DFT results

HSE06 on r2SCAN geometries gives an O atom (bonded to 2 In and 1 Zn; 3.60 Å from the defect) at interstitial H (charge -1; as a hydroxyl; nearest metals Zn at 2.2 Å, Zn at 2.4 Å, In at 2.8 Å, Ga at 2.9 Å and Zn at 3.1 Å) in amorphous InGaZnO4 (remark: such values missed their lab check; a learned potential made the glass; metals trap two of the electrons, and in HSE06 such forms are almost never as stable as charge +1; includes a lasting rearrangement of the glass) a quadrupole coupling C_Q of ¹⁷O of 4.57 MHz.
scalar-relativistic r2SCAN gives an isolated Mg⁰–V⁰ atom pair (lowest-lying state found, unrestricted orbitals) an expectation value of S² (1.6 Å apart) of 8.99, an expectation value of S² (1.8 Å apart) of 9.04, an expectation value of S² (2 Å apart) of 9.06, an expectation value of S² (2.2 Å apart) of 8.76, an expectation value of S² (2.4 Å apart) of 8.77 and an expectation value of S² (2.6 Å apart) of 8.77.
binary-encounter-Bethe (BEB) theory on Hartree-Fock orbitals with an ωB97M-V threshold predicts that gaseous TaCl5(OH2) (name: aquapentachlorotantalum) (remark: not checked against measurements; Hartree-Fock's electronic state may differ from DFT's) has a total electron-impact ionization cross section at 12 eV of 0.148 Å², a total electron-impact ionization cross section at 15 eV of 1.92 Å², a total electron-impact ionization cross section at 20 eV of 6.92 Å², a total electron-impact ionization cross section at 30 eV of 13.7 Å², a total electron-impact ionization cross section at 50 eV of 19.3 Å² and a total electron-impact ionization cross section at 70 eV of 20.6 Å².
HISS gives a Si dangling bond (backed by three Si, a centre of the Pb family) with added NH2 near the interface of SiO2 on Si(001) (model 3) (0.9 Å into the Si from interface 1) (remark: one site in one model; shallow levels aren't counted; a lower structure may be missing) a stable charge across the gap of Si of 0.00 e.